DFT results

Crystal	Symmetry	System	lab value	Functional	Result
GaAl2P2As	I-4m2	ε_biax = +3% in the (001) plane	-	r2SCAN	out-of-plane strain normal to (001) -2.832 %
In2Al2PAs3	P-4m2	+2% (110) biaxial strain, out-of-plane dimension fixed	-	HSE12	theoretical smallest direct gap 1.633 eV; energy relative to the unstrained structure 9.519 meV per atom; mean biaxial stress (tension positive) 2.955 GPa
α-GeTe	R3m	-	optical gap 0.8 eV (crystalline, approximate absorption edge, probably Burstein-shifted above the true gap)	PBE0	theoretical E_gap 1.37 eV
Pb6Se3S2	C2/m	-	-	r2SCAN	heat of formation -0.52 eV atom⁻¹
TiMo2AlC2	P63/mmc	-	-	PBEsol	softest optical mode frequency at q = 0 (negative if unstable) 69.92 1/cm; 300 K lattice-scattering resistivity in the basal plane 35.92 μΩ-cm; phonon-limited resistivity along the c axis at room temperature 84.05 μΩ-cm; e-ph coupling constant 0.458; electron mean free path at room temperature 3.935 nm
Ra3Sr3Se2O4	P-1	-	-	r2SCAN	heat of formation -2.45 eV atom⁻¹
SNF	P-421c	at 2 GPa	-	r2SCAN+D3(BJ)	relative volume variation -8.854 %
SrPd2P4	I4/mmm	-	-	HSE06	density of states N(E) averaged over approximately E_F ± 0.2 eV 0.066 states/eV per atom; isotropic shear modulus μ (Hill approximation) 41.27 GPa; Hill-averaged Young's modulus 108.7 GPa; c11 196.9 GPa; c12 39.21 GPa; c13 63.86 GPa